Calculated properties

Compound & Space group & System & Method & Remark & Result \\
\hline
Cu2O & Pn-3m & interstitial H & r2SCAN with HSE06 band edges & spin-orbit coupling matters here, and is left out; the carriers probably lie mostly on the host's atoms & charge-state transition level (0/+1) referenced to the VBM 0.89 eV; charge-state transition level (0/+1) under the CBM 1.15 eV; charge-state transition level (-1/0) referenced to the VBM 1.65 eV; charge-state transition level (-1/0) under the CBM 0.38 eV \\
3C-silicon carbide & - & substitutional Mn impurity at the Si site, +1 charge state with 2 unpaired e⁻, excluding scattering by free carriers & PBEsol (partly with r2SCAN force constants) + T-matrix and Boltzmann transport & the same calculation in r2SCAN missed its lab check on dopants that give free carriers; the defect's scattering is probably a little low; leaves out scattering by the defect's spin or reorientation; may not be converged in the phonon mesh; from a small supercell, whose images affect the defect strongly & phononic thermal conductivity at 300 K with 1 × 10¹⁷ defects per cubic centimeter 482 W/m-K; phonon thermal conductivity at 300 K and a defect density of 1 × 10¹⁸ cm⁻³ 474 W/m-K; lattice thermal conductivity at 300 K for a defect concentration of 1 × 10¹⁹ cm⁻³ 417 W/m-K; κ$_{L}$ at 300 K with 1 × 10²⁰ defects/cm³ 258 W/m-K; lattice part of the thermal conductivity at 300 K with 1 × 10²¹ defects per cm³ 119 W/m-K \\
OSG network (SiCOH) of composition Si$_{22}$C$_{22}$O$_{33}$H$_{66}$ with as many CH3 groups as silicon atoms & - & one Xe atom, diffusion bottleneck in a single cell, its center 1.77 Å from the closest atom of the guest-free glass, closest contact d(Xe–H) = 2.82 Å & transition-state theory on r2SCAN+rVV10 & not checked against measurements; the glass is a bond-switching model; uncertain by an order of magnitude or more; a real film may be far more permeable & log_10 of the 25 °C dilute-gas permeability through that cell, expressed in mol s⁻¹ m⁻¹ Pa⁻¹ -18.2; log_10 of the 200 °C dilute-gas permeability through that cell, expressed in mol s⁻¹ m⁻¹ Pa⁻¹ -16.6; log_10 of the 400 °C dilute-gas permeability through that cell, expressed in mol s⁻¹ m⁻¹ Pa⁻¹ -15.8 \\
the reaction dmbd* → CH3C(CH)C(CH2)CH3* + H* on Ru(10-15) & - & dmbd: 2,3-dimethylbutadiene & optB88-vdW//rev-vdW-DF2 & not checked against measurements & Δ$_{r}$E for separately adsorbed species 0.36 eV \\
amorphous Al2O3 with 7.2 OH per nm² & - & reaction [C2H5O]* + MoF6 → F* + [C2H5O]MoF5 at a full inhibitor layer of ethanol (bound by EtOH + OH* → C2H5O* + H2O; 5.4 per nm²), 1.11 nm² cell, gas at 10 Pa & transition-state theory on rev-vdW-DF2//r2SCAN+rVV10 & not checked against measurements; a higher saddle may lie on the way; from a constrained structure, not a true saddle; one patch of a glass that a learned potential made; the slab has a lower form; with estimated vibrations & log10 of the net turnover frequency in s⁻¹ at 250 °C, neglecting competing reactions -0.5; log10 of the net turnover frequency in s⁻¹ at 400 °C, neglecting competing reactions -0.7; log10 of the net turnover frequency in s⁻¹ at 550 °C, neglecting competing reactions -0.7 \\
(111)-stacked superlattice of perovskite-structured SrTiO$_{3}$ and CaTiO$_{3}$ & - & repeated bilayers of 2 and 2 cation planes, free of stress, P1 symmetry, pseudocubic axes a, b, c from shortest to longest & DFT (PBEsol) & not checked against measurements; functionals disagree on whether it's polar; the cell is polar, so this may be a frozen ferroelectric's response; omits the quantum motion that keeps real SrTiO3 non-polar & P$_{ion}$ (formal charges) 7.4 μC/cm2 \\
SiMe3(NMe2) adsorbed on a free monolayer of MoS2, with one top S in 16 missing & - & coverage 0.72 per nm², intact & r2SCAN+rVV10 & - & adsorbate net charge from Bader analysis 0.02 e; ΔE$_{vac}$ on adsorption -0.28 eV \\
dissociative (e,2e) reaction of gas-phase ZrCl$_{4}$(NH$_{3}$) leading to neutral ZrCl$_{3}$(NH$_{3}$) and the Cl⁺ ion & - & - & r2SCAN-D4//ωB97X-D3(BJ) & not checked against measurements & thermochemical reaction threshold ΔE(0 K) 17.85 eV \\
interfacial H in the Cu(111)/Ta-TaN(0001) coincidence interface (Ta-terminated TaN, WC structure type) & - & preferred interstitial site, one solute in every 0.66 nm², 4:3 surface cells coincident, 30° twist, TaN lattice strained by -0.6% and -0.6% & r2SCAN meta-GGA & not checked against measurements; an idealized interface, with no sites tried inside the TaN & solute trapping energy relative to an interstitial site in bulk Cu, negative if trapped -0.62 eV \\
W (tungsten) & Im$\bar{3}$m, no. 229 & Te_W at the (112) CTB & PBEsol on r2SCAN geometries & not checked against measurements & E$_{seg}$ at the site nearest the fault plane, negative for binding -0.387 eV; segregation energy at the lowest-energy site near the fault (negative = bound) -0.560 eV \\
gas-phase reaction MoCp2H2 + NH3 → MoCp2H(NH2) + H2 & - & - & PBE0-D3(BJ) & not checked against measurements; the barrier from the reactants' complex may be much higher & Δ‡H (one step, 298 K, from separated reactants) 257.6 kJ/mol; Eyring activation entropy of one step at 298 K and 1 bar, with separated reactants as reference -132 J/(mol K) \\
extra indium atom in organosilicate glass (SiCOH) with one methyl group per three Si & - & q = +2, midgap Fermi level, mean over the most stable site in each supercell & r2SCAN+rVV10 on r2SCAN geometries & not checked against measurements; the glass is a bond-switching model & solution energy with respect to elemental bulk In 4.09 eV; E$_{sol}$ (ref. free In atom) 1.44 eV \\
MgO (magnesium oxide) & - & substitutional Sc impurity at the Mg site, charge +1, defect conc. 1E20 cm-3, w/o free-carrier scattering & r2SCAN + T-matrix and Boltzmann transport & this method missed its lab check on dopants that give free carriers; the defect's scattering is probably a little low & average inverse phonon lifetime due to defects at 2 THz 0.079 ns⁻¹; average inverse phonon lifetime due to defects at 3 THz 0.28 ns⁻¹; average inverse phonon lifetime due to defects at 4 THz 0.81 ns⁻¹; average inverse phonon lifetime due to defects at 6 THz 13 ns⁻¹; average inverse phonon lifetime due to defects at 8 THz 64 ns⁻¹; average inverse phonon lifetime due to defects at 12 THz 110 ns⁻¹ \\
diamond cubic Si & Fd-3m & Al on Si's site next to Ga on Si's site, in its lowest form at each charge & r2SCAN meta-GGA & - & charge-state transition level (-1/0) referenced to the VBM 0.25 eV; rate of change with pressure of E$_{T}$ − E$_{V}$ for the (0/-1) level -7 meV/GPa; pressure derivative of the (0/-1) level depth below the conduction-band minimum -11 meV/GPa \\
polar orthorhombic (Pca21) Hf$_{0.5}$Zr$_{0.5}$O$_{2}$ with N on 6.25% of the anion sites and compensating vacancies on 3.12% of the O sites & - & mechanically free, single SQS configuration Hf$_{16}$Zr$_{16}$O$_{58}$N$_{4}$, uniform polarization flip, spacer layers turn polar and polar layers turn into spacers & r2SCAN+rVV10 & this method missed its lab check; real films switch at far lower fields & intrinsic coercive field for forward switching, from the steepest slope of the energy path 6.1 MV/cm; backward intrinsic coercive field (maximum-slope estimate from the switching path) 3.3 MV/cm \\
monoclinic HfO2 & P21/c & Cr on Hf's site, charge +2, spin 1, about C1 symmetry, nucleus: Hf with 7 O at 2.01 to 2.29 Å, 3.93 Å from the atom with the most spin & HSE06 hybrid DFT & a lower, rearranged state exists & Voronoi spin population of the atom -0.011 electrons; PAW-sphere p spin population of the atom -0.001 electrons; N$_{d}$↑ − N$_{d}$↓ in the atom's PAW sphere -0.011 electrons \\
wurtzite GaN alloyed with Mg and Hf at 25% and 25% of the cation sites, respectively & - & σ = 0, single SQS configuration, Ga$_{24}$Mg$_{12}$Hf$_{12}$N$_{48}$ & DFT-LDA & not checked against measurements & unit-cell dimension a 3.312 Å; c-axis lattice constant 5.141 Å \\
L12 NbRu$_{3}$ & Pm$\bar{3}$m, no. 221 & r2SCAN-optimized geometry & r2SCAN meta-GGA & - & resistivity–mean free path product, constant-λ approximation 4.87 ×10⁻¹⁶ Ω m² \\
low quartz (silica) & - & defect pair of a substitutional B impurity at the Si site and an O vacancy defect, q = +1, point group C1 & RPBE at r2SCAN's lattice & - & interatomic distance d_B–O from the defect B, averaged over 3 adjacent O atoms 1.379 Å \\
aqueous reaction of the HF$_{2}$⁻ ion with Zr(OH)$_{3}$-NHZr(OH)$_{3}$ (a model cluster for the oxidised surface of zirconium nitride) that breaks the Zr–N bond & - & 3 additional explicit water molecules, 1 M etchant, pathway in which the metal first binds the incoming group & ωB97M-V/SMD//B3LYP-D4 & this method missed its lab check; rough, as its top isn't a saddle; the metal has fewer neighbors than in many solids, so may react far more easily than its film; the metal may hold too few waters; ωB97M-V's barriers on metals are below measured ones; forms with a further bridge, which can be much lower, were left out & ΔG‡ component at 25 °C from the electronic energy in vacuum 98.8 kJ/mol; implicit solvation contribution to the free energy barrier at 25 °C -21.4 kJ/mol; zero-point energy contribution to the Gibbs free energy of activation at 25 °C -6.1 kJ/mol; thermal enthalpy contribution to the Gibbs free energy of activation at 25 °C 3.3 kJ/mol; entropic contribution (−TΔS‡) to the Gibbs free energy of activation at 25 °C -8.7 kJ/mol \\
amorphous gallium zinc oxide with an atomic Ga:Zn ratio of 2:1 & - & O atom (neighbours Zn at 1.95 Å (which has 4 O), Zn at 1.98 Å (4 O), Zn at 2.09 Å (3 O), Zn at 2.09 Å (5 O); 2.67 Å from the defect) at interstitial H (charge -1; as H on metal; nearest metals Zn at 1.7 Å, Zn at 1.8 Å, Zn at 1.9 Å, Ga at 3.1 Å and Ga at 3.5 Å) & HSE06 on r2SCAN geometries & such values missed their lab check; a learned potential made the glass; usually not the lowest form at this charge; includes a lasting rearrangement of the glass & ¹⁷O QCC (C_Q) 3.10 MHz; electric field gradient asymmetry parameter 0.56 \\
gaseous TiF4(OMe2) & - & name: (dimethyl ether)tetrafluorotitanium & r2SCAN-D4//ωB97X-D3(BJ) & not checked against measurements & vertical ionization energy 11.04 eV; adiabatic ionization potential (cation consists of loosely bound fragments) 9.89 eV; E(neutral) − E(anion) with both at the neutral equilibrium geometry 0.30 eV; adiabatic electron affinity EA_ad 0.74 eV; anion VDE 1.59 eV \\
aqueous [Au(OH)(H2O)3]²⁺ & - & square planar, singlet & ωB97M-V/SMD//B3LYP-D4 with no outer waters & - & Au–OH Wiberg bond index 0.64; minimum Au–water Wiberg bond order 0.27; maximum Au–OH₂ Wiberg bond index 0.38 \\
Lu2Au & Pnma & r2SCAN structure, axes b < a < c & PBEsol + Boltzmann transport with a constant mean free path & the same calculation in r2SCAN missed its lab check; the mean Hall coefficient's sign depends on the scattering that is assumed & apparent carrier density 1/(e·abs(⟨R$_{H}$⟩)) at 295 K 2.60 ×10²² cm⁻³; Hall mobility per nm of mean free path at 295 K 0.818 cm2/V·s \\